Formula  Symmetry  Theory  Remark  Result
MgNiFeSnSe4  Pm  r2SCAN+rVV10  -  maximum atomic magnetic moment μ_max 3.16 Bohr magnetons; spontaneous magnetization 0.00 T; magnitude of the spin polarization at the Fermi level 0.00 %; energy of the lowest non-ferromagnetic order relative to the ferromagnetic state -203 meV per magnetic atom
TiRuO4  P-421m  r2SCAN  -  maximum atomic magnetic moment μ_max 0.97 Bohr magnetons; spontaneous magnetization 0.00 T; energy of the lowest non-ferromagnetic order relative to the ferromagnetic state -146.5 meV per magnetic atom
ZrFe5Ge  Cmcm  r2SCAN  -  maximum atomic magnetic moment μ_max 2.91 Bohr magnetons; spontaneous magnetization 1.09 T; magnitude of the spin polarization at the Fermi level 18 %; energy of the lowest non-ferromagnetic order relative to the ferromagnetic state -12 meV per magnetic atom
ScMnCoSi2  P4/nmm  r2SCAN  the magnetic order is undecided  maximum atomic magnetic moment μ_max 2.33 Bohr magnetons; spontaneous magnetization 0.35 T; magnitude of the spin polarization at the Fermi level 2 %; energy of the lowest non-ferromagnetic order relative to the ferromagnetic state 1 meV per magnetic atom